Tl₂ThBr₄Cl₂ (#12)
functional: r2SCAN+rVV10
field gradient Vzz (Br): -3.74 ×10²¹ V/m²
field gradient's asymmetry (Br): 0.63
quadrupole coupling size (Br): 27.9 MHz
highest NQR line (Br): 14.9 MHz
field gradient Vzz (Cl): 0.71 ×10²¹ V/m²
field gradient's asymmetry (Cl): 0.88

lutetium magnesium selenide Lu₂MgSe₄ (#227)
functional: r2SCAN+rVV10
field gradient Vzz (Lu): 1.60 ×10²¹ V/m²
field gradient's asymmetry (Lu): 0.00
quadrupole coupling size (Lu): 135 MHz
highest NQR line (Lu): 28.9 MHz
field gradient Vzz (Mg): 0.00 ×10²¹ V/m²
field gradient Vzz (Se): 5.81 ×10²¹ V/m²

strontium ruthenium carbide SrRu₂C₂ (#70)
functional: r²SCAN
field gradient Vzz (Sr): 3.51 ×10²¹ V/m²
field gradient's asymmetry (Sr): 0.28
quadrupole coupling size (Sr): 25.9 MHz
highest NQR line (Sr): 4.28 MHz
field gradient Vzz (Ru): 5.67 ×10²¹ V/m²
field gradient's asymmetry (Ru): 0.53

Ba4NiRe2O12 (R-3m)
functional: r2SCAN+U
field gradient Vzz (Ni): -0.086 ×10²¹ V/m²
field gradient's asymmetry (Ni): 0.00
quadrupole coupling size (Ni): 0.336 MHz
highest NQR line (Ni): 0.168 MHz
field gradient Vzz (Re): 3.94 ×10²¹ V/m²
field gradient's asymmetry (Re): 0.00

CaAlIO₆ (#163)
functional: r²SCAN
field gradient Vzz (Ca): -1.75 ×10²¹ V/m²
field gradient's asymmetry (Ca): 0.00
quadrupole coupling size (Ca): 1.72 MHz
highest NQR line (Ca): 0.369 MHz
field gradient Vzz (Al): 0.54 ×10²¹ V/m²
field gradient's asymmetry (Al): 0.00

magnetoplumbite-type lanthanum hexaferrite
functional: r2SCAN+U
field gradient Vzz (La): -15.0 ×10²¹ V/m²
field gradient's asymmetry (La): 0.00
quadrupole coupling size (La): 74.8 MHz
highest NQR line (La): 16.0 MHz

barium manganese titanium oxide Ba₂MnTiO₆ (#166)
functional: r2SCAN+U
field gradient Vzz (Ti): -0.43 ×10²¹ V/m²
field gradient's asymmetry (Ti): 0.00
quadrupole coupling size (Ti): 2.54 MHz
highest NQR line (Ti): 0.545 MHz

Na₆Si₂Se₇ (#15)
functional: r2SCAN+rVV10
field gradient Vzz (Si): 1.75 ×10²¹ V/m²
field gradient's asymmetry (Si): 0.31

Ca₄Cu₂Au₅ intermetallic (#10)
functional: r²SCAN
field gradient Vzz (Cu): 5.31 ×10²¹ V/m²
field gradient's asymmetry (Cu): 0.18
quadrupole coupling size (Cu): 28.3 MHz
highest NQR line (Cu): 14.2 MHz

yttrium plutonium bromide YPuBr₅ (#11)
functional: r2SCAN+rVV10
field gradient Vzz (Y): -2.86 ×10²¹ V/m²
field gradient's asymmetry (Y): 0.18

VCrIrPt (Pmmm)
functional: r²SCAN
field gradient Vzz (V): 2.69 ×10²¹ V/m²
field gradient's asymmetry (V): 0.29
quadrupole coupling size (V): 3.38 MHz
highest NQR line (V): 0.718 MHz
field gradient Vzz (Cr): -0.57 ×10²¹ V/m²
field gradient's asymmetry (Cr): 0.92

chromium iridium carbide Cr₂IrC (#194)
functional: r²SCAN
field gradient Vzz (Cr): 1.06 ×10²¹ V/m²
field gradient's asymmetry (Cr): 0.53
quadrupole coupling size (Cr): 3.85 MHz
highest NQR line (Cr): 2.01 MHz
field gradient Vzz (C): 0.46 ×10²¹ V/m²
field gradient's asymmetry (C): 0.39

La₈Ag₂Al intermetallic (#12)
functional: r²SCAN
field gradient Vzz (Ag): -6.92 ×10²¹ V/m²
field gradient's asymmetry (Ag): 0.79
field gradient Vzz (Al): -1.43 ×10²¹ V/m²
field gradient's asymmetry (Al): 0.61
quadrupole coupling size (Al): 5.08 MHz
highest NQR line (Al): 1.43 MHz

barium silver silicide Ba₃Ag₂Si₄ (#12)
functional: r²SCAN
field gradient Vzz (Ag): 15.3 ×10²¹ V/m²
field gradient's asymmetry (Ag): 0.45

FeRh₆Ir₅ intermetallic (#71)
functional: r²SCAN
field gradient Vzz (Fe): 1.04 ×10²¹ V/m²
field gradient's asymmetry (Fe): 0.20

NdCo12B6 (R-3m)
functional: r²SCAN
field gradient Vzz (B): 0.69 ×10²¹ V/m²
field gradient's asymmetry (B): 0.63
quadrupole coupling size (B): 0.676 MHz
highest NQR line (B): 0.359 MHz

strontium silver gallium fluoride SrAgGaF₆ (#163)
functional: r²SCAN
field gradient Vzz (Ga): 1.73 ×10²¹ V/m²
field gradient's asymmetry (Ga): 0.00
quadrupole coupling size (Ga): 7.14 MHz
highest NQR line (Ga): 3.57 MHz
field gradient Vzz (F): 8.67 ×10²¹ V/m²
field gradient's asymmetry (F): 0.36

radium thorium nitride RaThN₂ (#194)
functional: r²SCAN
field gradient Vzz (N): 1.35 ×10²¹ V/m²
field gradient's asymmetry (N): 0.00
quadrupole coupling size (N): 0.670 MHz
highest NQR line (N): 0.502 MHz

LiCdTeI (#160)
functional: r2SCAN+rVV10
field gradient Vzz (Te): -19.5 ×10²¹ V/m²
field gradient's asymmetry (Te): 0.00
field gradient Vzz (I): 11.7 ×10²¹ V/m²
field gradient's asymmetry (I): 0.00
quadrupole coupling size (I): 195 MHz
highest NQR line (I): 58.6 MHz

MgZnS2 (P3m1)
functional: r²SCAN
field gradient Vzz (Mg): 0.176 ×10²¹ V/m²
field gradient's asymmetry (Mg): 0.00
quadrupole coupling size (Mg): 0.845 MHz
highest NQR line (Mg): 0.254 MHz
field gradient Vzz (Zn): -0.51 ×10²¹ V/m²
field gradient's asymmetry (Zn): 0.00

Zr₂NbPt intermetallic (#123)
functional: r²SCAN
field gradient Vzz (Zr): 3.08 ×10²¹ V/m²
field gradient's asymmetry (Zr): 0.00
quadrupole coupling size (Zr): 13.1 MHz
highest NQR line (Zr): 3.93 MHz
field gradient Vzz (Nb): 8.52 ×10²¹ V/m²
field gradient's asymmetry (Nb): 0.00

cerium hafnium molybdenum oxide CeHf₂MoO₈ (#65)
functional: r2SCAN+U
field gradient Vzz (Hf): 21.5 ×10²¹ V/m²
field gradient's asymmetry (Hf): 0.05
quadrupole coupling size (Hf): 1751 MHz
highest NQR line (Hf): 375 MHz
field gradient Vzz (Mo): -17.6 ×10²¹ V/m²
field gradient's asymmetry (Mo): 0.14

strontium cerium platinum oxide Sr₂CePtO₆ (#12)
functional: r²SCAN
field gradient Vzz (Sr): -4.08 ×10²¹ V/m²
field gradient's asymmetry (Sr): 0.59
quadrupole coupling size (Sr): 30.1 MHz
highest NQR line (Sr): 4.87 MHz
field gradient Vzz (Ce): -3.55 ×10²¹ V/m²
field gradient's asymmetry (Ce): 0.40

cesium thallium nickel fluoride Cs₂TlNi₂F₇ (#139)
functional: r2SCAN+U
field gradient Vzz (Ni): -3.22 ×10²¹ V/m²
field gradient's asymmetry (Ni): 0.00
quadrupole coupling size (Ni): 12.6 MHz
highest NQR line (Ni): 6.31 MHz

Sc2InC (P63/mmc)
functional: r²SCAN
field gradient Vzz (Sc): 1.35 ×10²¹ V/m²
field gradient's asymmetry (Sc): 0.00
quadrupole coupling size (Sc): 7.17 MHz
highest NQR line (Sc): 1.54 MHz
field gradient Vzz (In): -32.2 ×10²¹ V/m²
field gradient's asymmetry (In): 0.00

LaCrOS₂ (#62)
functional: r²SCAN
field gradient Vzz (La): 9.86 ×10²¹ V/m²
field gradient's asymmetry (La): 0.36
quadrupole coupling size (La): 49.1 MHz
highest NQR line (La): 10.4 MHz
field gradient Vzz (Cr): -4.20 ×10²¹ V/m²
field gradient's asymmetry (Cr): 0.26

nickel vanadium oxide NiV₃O₈ (#1)
functional: r2SCAN+U
field gradient Vzz (Ni): -4.69 ×10²¹ V/m²
field gradient's asymmetry (Ni): 0.44
quadrupole coupling size (Ni): 18.4 MHz
highest NQR line (Ni): 9.48 MHz

La₂MgPd₄Sn₃ intermetallic (#115)
functional: r²SCAN
field gradient Vzz (La): -2.96 ×10²¹ V/m²
field gradient's asymmetry (La): 0.95
quadrupole coupling size (La): 14.8 MHz
highest NQR line (La): 2.86 MHz
field gradient Vzz (Mg): 1.29 ×10²¹ V/m²
field gradient's asymmetry (Mg): 0.00

LuFe₂ intermetallic (#194)
functional: r²SCAN
field gradient Vzz (Lu): -1.34 ×10²¹ V/m²
field gradient's asymmetry (Lu): 0.00
quadrupole coupling size (Lu): 113 MHz
highest NQR line (Lu): 24.3 MHz

Zr₃TiAs₂P₂ (#156)
functional: r²SCAN
field gradient Vzz (Ti): -1.82 ×10²¹ V/m²
field gradient's asymmetry (Ti): 0.00
quadrupole coupling size (Ti): 10.8 MHz
highest NQR line (Ti): 2.32 MHz

KYP₄O₁₂ (potassium yttrium polyphosphate) (#15)
functional: r²SCAN
field gradient Vzz (K): -1.43 ×10²¹ V/m²
field gradient's asymmetry (K): 0.34
quadrupole coupling size (K): 2.08 MHz
highest NQR line (K): 1.06 MHz
field gradient Vzz (Y): -1.62 ×10²¹ V/m²
field gradient's asymmetry (Y): 0.95

Y₃ZnAl₃ intermetallic (#12)
functional: r²SCAN
field gradient Vzz (Zn): 3.39 ×10²¹ V/m²
field gradient's asymmetry (Zn): 0.36
quadrupole coupling size (Zn): 10.0 MHz
highest NQR line (Zn): 2.93 MHz